{"compound": "gaseous CoBr", "system": "name: cobalt monobromide", "method": "ωB97M-V without VV10//ωB97X-D3(BJ)", "permanent electric dipole moment [D]": 5.07}
{"compound": "gaseous VOBr3", "method": "PBE0-D3(BJ)", "total dipole moment [D]": 0.79, "HOMO eigenvalue [eV]": -8.81, "calculated HOMO/LUMO gap, ΔE_H-L [eV]": 4.54, "E_ZPVE [kJ mol⁻¹]": 17.9, "standard molar entropy at 298 K [J/(mol K)]": 373, "harmonic ν̃ of the most intense IR band [1/cm]": 420}
{"compound": "gaseous Al(C2H5)(CH3)Cl", "method": "ωB97X-D3(BJ)", "magnitude of the dipole moment [D]": 2.17}
{"compound": "isolated neutral P–Hf atom pair", "system": "sign convention: + for a positive Hf end, state: lowest found", "method": "scalar-relativistic r2SCAN", "dipole moment at a separation of 2 Å [D]": 4.46}
{"compound": "isolated neutral K–I atom pair", "system": "sign convention: + for a positive I end, state: lowest found", "method": "scalar-relativistic r2SCAN", "dipole moment at a separation of 2 Å [D]": -6.15, "dipole moment at a separation of 2.2 Å [D]": -7.17, "dipole moment at a separation of 2.4 Å [D]": -8.03, "dipole moment at a separation of 2.6 Å [D]": -8.89}
{"compound": "gaseous Sn(OH)(dmap)", "system": "name: (1-dimethylamino-2-propoxo)(hydroxo)tin", "method": "ωB97M-V without VV10//ωB97X-D3(BJ)", "permanent electric dipole moment [D]": 3.94}
{"compound": "gaseous P(iPr)Cl2", "system": "name: dichloro(isopropyl)phosphine", "method": "ωB97M-V without VV10//ωB97X-D3(BJ)", "permanent electric dipole moment [D]": 2.38}
{"compound": "gaseous MnCp(CO)2(PEt3)", "method": "PBE0-D3(BJ)", "total dipole moment [D]": 4.24, "HOMO eigenvalue [eV]": -5.80, "calculated HOMO/LUMO gap, ΔE_H-L [eV]": 5.41, "E_ZPVE [kJ mol⁻¹]": 801.4, "standard molar entropy at 298 K [J/(mol K)]": 591, "harmonic ν̃ of the most intense IR band [1/cm]": 1994}
{"compound": "an isolated pair of neutral Si and Ca atoms", "system": "lowest electronic state found, positive if the Ca end is positive", "method": "scalar-relativistic r2SCAN", "dipole moment at a separation of 1 Å [D]": 4.16, "dipole moment at a separation of 1.1 Å [D]": 4.61, "dipole moment at a separation of 1.2 Å [D]": 5.12, "dipole moment at a separation of 1.3 Å [D]": 5.62, "dipole moment at a separation of 1.4 Å [D]": 6.06, "dipole moment at a separation of 1.5 Å [D]": 6.42}
{"compound": "gaseous ZrF4(NH3)", "system": "name: amminetetrafluorozirconium", "method": "ωB97M-V without VV10//ωB97X-D3(BJ)", "permanent electric dipole moment [D]": 5.38}
{"compound": "gaseous Ta(allyl)Cl4", "system": "name: (allyl)tetrachlorotantalum", "method": "ωB97M-V without VV10//ωB97X-D3(BJ)", "permanent electric dipole moment [D]": 3.00}
{"compound": "gaseous AlMe3(NHMe2)", "system": "name: (dimethylamine)trimethylaluminium", "method": "ωB97M-V without VV10//ωB97X-D3(BJ)", "permanent electric dipole moment [D]": 4.86}